Calculated properties

Task: estimate the DFT (LDA) result for a 2D slab of ordered In₀.₅Ga₀.₅Se (space group R3m) (thickness 1 layer) (remark: doubtful).
Answer: CBM depth below vacuum 4.62 eV

Task: estimate the DFT-PBEsol result for Al₂AgCo (space group P4/mmm).
Answer: lowest Γ-point phonon frequency excluding acoustic modes (imaginary reported as negative) 90.91 1/cm

Task: estimate the DFT-PBEsol result for the NbTiCN (110) surface (space group P4/mmm) (slab thickness = 8.7 Å).
Answer: surface energy per unit area 1.58 J m-2

Task: estimate the DFT-PBE result for a neutral Ti-site vacancy (site 1 of 2) in ordered Zr₀.₂₅Ti₀.₇₅Si₂ (space group C222) (24 atoms per supercell).
Answer: mean radial displacement of the defect's first coordination shell (positive outward) -0.026 Å and largest displacement of a host atom 0.144 Å

Q: What does DFT-PBE give for the (100) surface of PdNi5 (space group C2/m) (18.6 Å film)?
A: The net magnetic moment μ is 0.63 μB per atom.

Q: What does DFT-PBE give for Fe on the Ni site in NiLaBN (space group P4/nmm) (substitution level 1/8)?
A: The energy of substitution is 0.16 eV.

Q: What does PET-OMAD-S (machine-learned potential) give for ordered Sn₀.₂₅Ge₀.₇₅Sb (space group P3̄m1)?
A: The V/N is 24.9 Å³/atom.

Q: What does DFT-PBEsol give for the Ga₃In₃Sb₂As₄ (010) surface (space group Cm) (slab thickness = 6.4 Å) (remark: doubtful)?
A: The work function Φ is 4.58 eV.